First-principles data

monoclinic Ta₂NbMoC₄ (Cm), +0.8% equibiaxial strain in (001)
functional: PBE
density of states within about 0.2 eV of the Fermi level: 0.308 states/eV per atom
energy relative to the unstrained cell: 2.619 meV/atom
mean in-plane stress, positive in tension: 5.286 GPa

SbNb2VO10 (Pm)
functional: LAK
mean electron effective mass: 1.32 electron masses

monoclinic Sc₃Al₂N₅ (C2/m), +1.5% equibiaxial strain in (100)
functional: r2SCAN
volume: 10.5 Å³ per atom

MgZnSi2As4 (I-4), -3.6% uniaxial strain along [110], other dimensions held
functional: r2SCAN
hole mass (harmonic mean over directions): 0.266 m_e
energy relative to the unstrained cell: 12.45 meV/atom
uniaxial stress, positive in tension: -5.022 GPa

tetragonal TeMoO₆ (P4mm), lattice fixed to that of WMoO₆
functional: PBEsol
remark: without LO-TO splitting
highest zone-center phonon frequency: 964 cm⁻¹

orthorhombic Al₄AsPSb₂ (Fmm2)
functional: PBE
remark: doubtful
mean electron effective mass: 0.26 electron masses

trigonal Cd₆S₅Se (P3m1), -0.8% equibiaxial strain in (101̄0)
functional: MACE-MPA-0 (machine-learned potential)
volume: 26.7 Å³ per atom

Cd4Se3Te (P3m1)
functional: HSE06
calculated band gap: 1.06 eV